* thermal ALD of MoSi2 on Mo/Si-terminated tetragonal MoSi2(110) from Mo(N(CH3)2)4, then SiH3Cl, doses: 10 Pa for 2 s then 100 Pa for 10 s, with 5 s purges: a mean-field microkinetic model on rev-vdW-DF2 (worse than guessing on published processes) (remark: this model missed its lab check; growth from the precursor alone may be false; the model has no sink for the precursor's carbon, so any that stays limits growth; some by-products' volatility is assumed; saturation is unsure, as dense layers rebuild the surface; self-limited growth, with solid C favoured; the precursor alone deposits more if its residues can form a compound; not yet steady; growth that counts as self-limited may still rise with the dose) net Mo growth per cycle at 400 °C 0.27 atoms/nm², net Si growth per cycle at 400 °C 0.54 atoms/nm²
* β-Ga₂O₃, Ca at the Ga position next to Li at the Ga position, charge -2, spin 1/2, on the Ga site with 4 O at a mean 1.84 Å and the Ga site with 6 O at a mean 2.00 Å, about C1 symmetry, nucleus: O with 1 Ga at 1.93 Å, 1 Li at 1.95 Å and 1 Ca at 2.28 Å, with the most spin: HSE06 ¹⁷O principal hyperfine coupling constant (smallest in magnitude) 88.6 MHz, oxygen-17 hyperfine interaction tensor eigenvalue with the middle absolute value 91.3 MHz, oxygen-17 hyperfine interaction tensor eigenvalue farthest from zero -304 MHz, core contribution to the ¹⁷O Fermi contact term 111 MHz
* amorphous InGaZnO4, interstitial H (charge 0; as H on metal; nearest metals Zn at 1.8 Å, Ga at 2.5 Å, Ga at 2.6 Å, Ga at 2.8 Å and Zn at 2.9 Å): HSE06 (remark: not checked against measurements; a learned potential made the glass; the structure isn't a minimum in HSE06) energy relative to the average of the two neighboring charge states, positive if this configuration is never stable, with only the hydride counted at -1 2.06 eV
* interstitial hydrogen in amorphous indium gallium oxide (In:Ga = 1:5), EF at CBM, ½H₂ as reference state, 180-atom structure no. 1: HISS (remark: a learned potential made the glass; not checked against measurements; includes a lasting rearrangement of the glass) formation energy of a hydroxyl with two nearby trapped electrons at the most stable site in charge state -1 0.02 eV
* α-Al2O3 in R-3c, C on O's site next to C on O's site, charge -1, spin 1/2, about C1 symmetry, nucleus: Al with 5 O at 1.87 to 2.05 Å and 1 C at 1.92 Å, 2.76 Å from the atom with the most spin: PBEsol on HSE06 geometries e²qQ/h of ²⁷Al -9.19 MHz, Voronoi spin population of the atom 0.050 electrons
* monoclinic ZrO₂, Sr at the Zr position next to F in an interstitial position, charge -3, atom: Sr with 7 O at 2.32 to 2.52 Å and 1 F at 2.49 Å, part of the defect: r²SCAN ground-state Bader charge of Sr 1.59 e
* 4-atom tin nucleus on the clean TaC(100) surface, most stable isomer not lying flat on the surface: r2SCAN+rVV10 shortest Sn-Sn distance in the cluster 2.87 Å, d_min to surface C 2.28 Å, Q_Bader of the cluster 0.20 e, net spin magnetisation of the cluster by Hirshfeld partitioning 0.0 μ_B, E_adh, frozen free-cluster reference (positive = bound) 7.19 eV
* Si(100)-(2×1), with one H on each dimer atom, surface Si atom (bonded to H and 2 Si; 0.1 Å above the adsorbate-free surface's top heavy atom) beside intact adsorbed NH2, coverage 0.85 per nm²: PBEsol ΔSCF on r2SCAN+rVV10 geometries (remark: its lab check passed, but had no case like this; at best metastable, as a reacted form is lower; a bond of the surface opens) binding energy Eb of the silicon 2p3/2 level with respect to the vacuum level of the surface without adsorbates (calibrated to one measured line) 104.03 eV, binding energy offset of the silicon 2p3/2 photoemission peak from the substrate's own peak 0.04 eV
* Al(CH3CH(CH2)CH3)(iPr-amd) adsorbed on Al/Cu-terminated η2-CuAl(001) (axes b < c < a), iPr-amd: N,N'-diisopropylacetamidinate: rev-vdW-DF2 d_max(Al-N) within the adsorbate 1.99 Å, d_max(C-N) within the adsorbate 1.56 Å
* cubic Ni₃Si in Pm-3m, Bi diffusing by the vacancy mechanism, starting from Bi_Ni + V_Ni, lowest-energy pair with Bi moved to the Si site: PBEsol on r2SCAN geometries (remark: not checked against measurements; an upper bound; activation energies built on it missed their lab check) migration barrier in all three dimensions 2.34 eV, E_saddle,max (solute hops) − E_min (solute–vacancy pair) 1.36 eV
* BiSbTe3 in P2/m, Nb on Sb's site, an ordered alloy, with the pure elements as reservoirs: r2SCAN+rVV10 with HSE06 band edges (remark: an unsure finite-size correction; not checked against measurements) midgap formation energy -0.11 eV, most stable charge state with the Fermi level at midgap 1 e
* baddeleyite-type HfO₂, N at the O position next to Cu in an interstitial position, charge 0, on the O site with 4 Hf at 2.14 to 2.25 Å, atom: Hf with 6 O at 2.08 to 2.33 Å, 1 N at 2.17 Å and 1 Cu at 2.56 Å, 2.2 Å from the defect: r2SCAN ΔSCF (remark: such values missed their lab check, which had only other elements; the frozen core may make Hf's shifts 10 to 20% too large) Hf 4f XPS chemical shift relative to the defect-free host -0.51 eV, initial-state contribution to the Hf 4f core-level shift relative to the perfect crystal -0.32 eV, final-state contribution to the Hf 4f core-level shift relative to the perfect crystal -0.19 eV